{"compound": "TiN(100) (clean surface)", "system": "reaction [C4H9S]* + Y(MeCp)3 → MeCp* + [C4H9S]Y(MeCp)2 (Y(MeCp)3 = tris(methylcyclopentadienyl)yttrium) at a full inhibitor layer of butanethiol (bound by BuSH → C4H9S* + ½ H2; 5.6 per nm²), less one molecule per cell,, 1.78 nm² supercell, gas pressure 10 Pa", "method": "transition-state theory on r2SCAN+rVV10", "remark": "not checked against measurements; from a constrained structure, not a true saddle; the reference layer relaxed to a lower form; with estimated vibrations", "log10 of the reaction probability at 250 °C": -42.3}
{"compound": "methylated amorphous SiO2 (a model of SiOCH), with 2.8 Si-CH3 and 1.4 OH per nm², carrying the product of O-H* + Ru(EtCp)(NC4H4) → O-Ru(EtCp)* + pyrrole", "system": "reaction Ru(EtCp)* + H2 → RuH* + EtCpH, 1.45 nm² cell, gas at 10 Pa", "method": "transition-state theory on HSE06-D3(BJ)//r2SCAN+rVV10", "remark": "not checked against measurements; from a constrained structure, not a true saddle; one patch of a glass that a learned potential made; the reference surface relaxed to a lower form; the slab may have a lower form; with estimated vibrations", "log10 of the reaction probability at 250 °C": -26.0}
{"compound": "clean amorphous HfO2", "system": "reaction [C6H5N]H* + MoO2Cl2 → [C6H5N]MoO2Cl* + HCl at a full inhibitor layer of aniline (bound by aniline → C6H6N* + H*; 1.7 per nm²), less one molecule per cell,, 1.19 nm² supercell, gas pressure 10 Pa", "method": "transition-state theory on r2SCAN+rVV10", "remark": "not checked against measurements; one patch of a glass that a learned potential made; the reference layer relaxed to a lower form; with estimated vibrations", "log10 of the reaction probability at 400 °C": 0.0}